Simulation summary

Q: What does AM05 give for Ti3CrCuTe8 [R3m]?
A: The calculated bandgap is 0.00 eV.

Task: estimate the DFT (PBEsol) result for MnPtCu2 [I4/mmm].
Answer: mean atomic volume 12.8 Å³ per atom

Task: estimate the r²SCAN+D3(BJ)-ATM result for a neutral Ca vacancy in Ca2VO3 [C2/m] (48-atom cell) (remark: doubtful).
Answer: total spin moment ms of the cell 0.103 μB and highest spin moment of any atom 2.257 μB

Q: What does SOGGA give for the (11-20) surface of Cd3HgZnS5 [R3m] (4.1 Å film) (remark: doubtful: it includes the strain energy of another functional's geometry)?
A: The γ_surf is 0.30 J m-2.